Simulation summary

According to DFT (r2SCAN), the Zr-Ir-Pt compound Zr6IrPt [I4/mmm, no. 139] has a density of states at the Fermi level with spin-orbit coupling of 0.84 per eV per atom and an atomization energy per atom with SOC of 6.14 eV per atom.
Experimentally, Ir (fcc, Fm-3m) has a cohesive energy of 6.94 eV per atom. According to DFT (r2SCAN), Ir [P42/mnm] has a density of states at the Fermi level with spin-orbit coupling of 1.18 per eV per atom and an atomization energy per atom with SOC of 6.24 eV per atom.
According to DFT (r2SCAN), the Ti-Mn-Au compound TiMnAu4 [P4/mmm, no. 123] has a density of states at the Fermi level with spin-orbit coupling of 0.44 per eV per atom.
At the DFT (r2SCAN) level, Mg2Pt3Ge [P63/mmc] shows a density of states at the Fermi level with spin-orbit coupling of 0.28 per eV per atom.
According to DFT (r2SCAN), the W-Ir-Zn compound WIr2Zn2 [Cmmm, no. 65] has a density of states at the Fermi level with spin-orbit coupling of 0.41 per eV per atom and an atomization energy per atom with SOC of 4.90 eV per atom.
At the DFT (r2SCAN) level, the Au-Ga-Bi compound Au4Ga2Bi3 [C2/m, no. 12] shows a density of states at the Fermi level with spin-orbit coupling of 0.40 per eV per atom.
At the DFT (r2SCAN) level, the Sr-Sc-Pt-In compound SrScPt2In [I-4m2, no. 119] shows a density of states at the Fermi level with spin-orbit coupling of 0.54 per eV per atom.
According to DFT (r2SCAN), Ca2CoSn2 [C2/m] has a density of states at the Fermi level with spin-orbit coupling of 0.45 per eV per atom.
According to DFT (r2SCAN), the thallium copper osmium oxide TlCuOsO5 [C2/c, no. 15] has a density of states at the Fermi level with spin-orbit coupling of 0.11 per eV per atom.
At the DFT (r2SCAN) level, the Sr-Ca-Pd-Pt compound SrCa2Pd6Pt3 [R-3m, no. 166] shows a density of states at the Fermi level with spin-orbit coupling of 0.67 per eV per atom.
According to DFT (r2SCAN), the La-Mg-Ir compound La3MgIr2 [Ibam, no. 72] has a density of states at the Fermi level with spin-orbit coupling of 0.60 per eV per atom and an atomization energy per atom with SOC of 4.98 eV per atom.
At the DFT (r2SCAN) level, the Hf-Be-Tl compound Hf2Be2Tl [Cmmm, no. 65] shows a density of states at the Fermi level with spin-orbit coupling of 0.42 per eV per atom.
At the DFT (r2SCAN) level, the Fe-Ru-Rh-Ir compound FeRuRh2Ir4 [P4/mmm, no. 123] shows a density of states at the Fermi level with spin-orbit coupling of 1.03 per eV per atom and an atomization energy per atom with SOC of 5.88 eV per atom.
At the DFT (r2SCAN) level, CaCoNp2N4 [Cmcm] shows a density of states at the Fermi level with spin-orbit coupling of 0.55 per eV per atom.
According to DFT (r2SCAN), Sr2PdCu3Sb4 [P-4m2] has a density of states at the Fermi level with spin-orbit coupling of 0.36 per eV per atom.
At the DFT (r2SCAN) level, DyPtGe2 [Immm] shows a density of states at the Fermi level with spin-orbit coupling of 0.26 per eV per atom.